compound & symmetry & case & theory & remark & result \\
\hline
O vacancy with added S near the amorphous Al2O3/amorphous In3GaZn2O8 interface & - & distance from interface 1 into the amorphous Al2O3: 0.4 Å & HSE06 & one site in one model; the passivant doesn't stay bonded at the defect; its depth differs with its charge; this method missed its lab check & +6/+4 CTL referenced to the VBM of amorphous In3GaZn2O8 1.20 eV; +4/+2 CTL referenced to the VBM of amorphous In3GaZn2O8 1.76 eV; +4/0 CTL referenced to the VBM of amorphous In3GaZn2O8 1.75 eV \\
bare β-Ga2O3(010) & - & etch step CHF3(g) → CF2 (near the surface, with no covalent bond to it) + F (on 2 Ga) + H (on 1 O) (CHF3 breaking its C-F bond), 1.37 nm² cell & r2SCAN+rVV10 & other bonds change too; the surface is metastable, as it has a lower form & scissile F–C bond length in the transition structure 1.94 Å; ν_imag(TS) (lower bound) 301 cm-1 \\
bare monoclinic-phase ZrO2 (-111) substrate & - & O atom (bonded to 2 O, and to Zr of the surface) of intact adsorbed O3, areal coverage of 0.75 per square nanometer & r2SCAN+rVV10 & - & shortest O–O bond 1.38 Å; longest O–O bond length 1.45 Å; d(O–Zr_surf) 2.70 Å; height h above the top non-H atom of the adsorbate-free slab 0.7 Å \\
bare GaAs(110) with an in-plane strain of −3.0% & - & reaction AsH3(g) → AsH2* + H* (dissociative adsorption; AsH2 goes to the Ga atom and H to the As atom) at two bonded surface atoms (bare Ga and bare As), slab model with a 1.27 nm² lateral cell & r2SCAN+rVV10 & - & d(As–Ga) at the TS (bond formed) 2.60 Å; d(H–As) at the TS (bond formed) 1.86 Å; d(As–H) at the TS (bond cleaved) 2.04 Å; lower bound on the imaginary vibrational wavenumber of the transition state 617 cm-1 \\
substrate-free HfO2 film with a thickness of 5 cation layers, cut parallel to the (111) plane of the polar Pca21 crystal & - & polar axis c, Δn(O²⁻) = +1 at the positive face and −1 at the negative face per 45 Å² cell & PBEsol on r2SCAN+rVV10 geometries & not checked against measurements & vacuum level difference between the polar faces (positive minus negative) 0.38 eV \\
amorphous 5:1:3 indium-gallium-zinc oxide & - & O atom (bonded to 2 In and 2 Zn; 2.92 Å from the defect) at two interstitial H from a split H2 (charge 0; as one H on metal and a hydroxyl; the metals nearest to either H are Zn at 1.7 Å, Zn at 2.0 Å, In at 2.5 Å, In at 2.6 Å and In at 2.6 Å) & HSE06 on r2SCAN geometries & such values missed their lab check; a learned potential made the glass & ¹⁷O C_Q 3.76 MHz \\
amorphous InGaZnO4 of low density (5.24 g/cm³) & - & O atom (neighbours Ga at 1.82 Å (which has 4 O), Zn at 1.99 Å (3 O), In at 2.11 Å (5 O); 3.1 Å from the defect) at an O vacancy with one H 2.5 Å away (charge 0; as H on metal; the missing O was bonded to 1 Ga and 2 Zn; the metals nearest to the vacant site are Ga at 1.7 Å, Zn at 1.8 Å, Zn at 2.2 Å, Ga at 3.5 Å and Zn at 3.6 Å) & HSE06 on r2SCAN geometries & not checked against measurements; a learned potential made the glass; this form is never the stable one in HSE06 & ¹⁷O a_iso -46.6 MHz; smallest-magnitude principal value of the ¹⁷O hyperfine tensor -37.7 MHz; ¹⁷O HFC tensor principal value of intermediate magnitude -37.8 MHz; ¹⁷O hyperfine principal value (largest in magnitude) -64.4 MHz \\
Y substituting for Al near the a-Al2O3/a-InGa3Zn2O8 interface & - & 0.2 Å into the amorphous InGa3Zn2O8 from interface 1, at a site bonded to 5 O, Fermi level at the VBM of amorphous InGa3Zn2O8, against hcp Y and fcc Al & HISS & one site in one model; a hybrid's energy for a metal is a doubtful reference; not checked against measurements & defect formation energy in charge state 0 0.17 eV \\
HfSiO4 & I41/amd & P on Si's site next to Y on Hf's site, charge -2 & r²SCAN & such values missed their lab check, which had only other elements & defect-induced change in the 4f binding energy of one hafnium atom 3.7 Å from the center of the defect (initial-state model, relative to the perfect crystal) -1.00 eV; defect-induced change in the 4f binding energy of one hafnium atom 4.3 Å from the center of the defect (initial-state model, relative to the perfect crystal) -1.19 eV \\
V_Ga near the SiO2/GaN interface on the polar faces of GaN & - & d = 3.3 Å from interface 1 into GaN, (0001) Ga-face of GaN abutting SiO2, NN: 4 N & HSE06 & one site in one model; not converged with the cell's size; this method missed its lab check & effective correlation energy U for defect charge q = -1 0.56 eV; effective correlation energy U for defect charge q = -2 0.53 eV \\
amorphous Ga-Zn oxide (Ga:Zn = 2:1) & - & O atom (bonded to 2 Ga and 1 Zn; 3.19 Å from the defect) at an O vacancy (charge +2; the missing O was bonded to 2 Ga and 1 Zn; nearest metals Ga at 2.0 Å, Ga at 2.3 Å, Zn at 2.5 Å, Ga at 3.1 Å and Ga at 3.4 Å) & r²SCAN & not checked against measurements; a learned potential made the glass; includes a lasting rearrangement of the glass; without the cell's charged background, about 0.2 eV higher per unit of positive charge; with the core hole its sign may differ & O 1s XPS binding energy shift (initial-state approximation) referenced to the mean of all O sites in the defect-free film 0.21 eV; O 1s binding energy shift without final-state effects, relative to the same atom in the absence of the defect -0.04 eV \\
TiO2-terminated tetragonal SrTiO3 (001), bare before modification, with 2.5 O/nm² substituted by 2 Cl each & - & reaction O(surface) + 2 HCl(g) → 2 Cl(surface) + H2O(g), periodic surface cell, 1.21 nm² in area & rev-vdW-DF2//r2SCAN+rVV10 & not checked against measurements & mean energy change of the reaction on going from zero to this coverage -1.71 eV; mean differential reaction energy over the coverage step from 0.8 per nm² to this coverage -1.62 eV \\
rhombohedral BaTiO3 & - & Pt_Ba defect & G₀W₀@r2SCAN + r2SCAN relaxation energies & spin-orbit coupling matters here, and is left out; less sure for a partly filled d or f shell; an unsure finite-size correction; the carriers may be the host's own; a charge may not be stable; the host's gap is unsure; a doubtful quasiparticle; not converged with the cell's size; not checked against measurements & (+6/+5) transition level above the valence band 0.21 eV \\
gas-phase ligand metathesis Sb(N(CH3)2)3 + Al(CH3)3 → Sb(N(CH3)2)2(CH3) + Al(N(CH3)2)(CH3)2 & - & - & transition-state theory with Eckart tunneling on ωB97M-V//ωB97X-D3(BJ) & not checked against measurements; overstated, as the saddle lies below the reactants & common logarithm of the high-pressure limiting rate coefficient in cm³ molecule⁻¹ s⁻¹ at 100 °C -15.5; common logarithm of the high-pressure limiting rate coefficient in cm³ molecule⁻¹ s⁻¹ at 200 °C -15.6; common logarithm of the high-pressure limiting rate coefficient in cm³ molecule⁻¹ s⁻¹ at 300 °C -15.6; common logarithm of the high-pressure limiting rate coefficient in cm³ molecule⁻¹ s⁻¹ at 400 °C -15.6 \\
the reaction SiH3CH3* → SiH2CH3* + H* on Si-terminated Mo3Si(110) precovered with 8.9 Cl per nm² & - & 1.35 nm² cell & rev-vdW-DF2 & this method missed its lab check on clean surfaces' barriers; the layer rearranges into a higher form than its reference, and a lower one may exist; only an estimate, as no saddle converged; it binds differently on the clean surface & ETS(covered) − ETS(clean), both relative to the gas phase 1.87 eV \\
(001)Si/Si2N2O structure & - & Si atom (bonded to 3 N at 1.73 to 1.75 Å; 2.9 Å from the defect's centre; 1.8 Å into the amorphous Si2N2O from the interface) at an N vacancy (charge 0; spin moment 1 μB; 2.7 Å into the amorphous Si2N2O from the interface) in a stack & HSE06 & one small model of the interface; atoms move off their sites & q_IAO(Si) in the ground state 1.08 e \\